Calculated properties

Formula; Symmetry; Case; Theory; Remark; Result
HfO2; Pca21; Sc on Hf's site next to Ti on Hf's site; HSE06; -; "E_bind for Fermi level in the middle of the gap (energy released on pairing) 0.10 eV; E_bind for neutral pair from neutral constituents (energy released on pairing) 0.11 eV"
m-zirconium dioxide; -; Sr-on-Zr substitution complexed with a Mg-on-Zr substitution; HSE06; "the host may rearrange around Mg_Zr–Sr_Zr(0); the host may rearrange around Mg_Zr(+2); the host may rearrange around Sr_Zr(+2)"; E_bind for Fermi level at the host's own trapped hole's level (energy released on pairing) 0.03 eV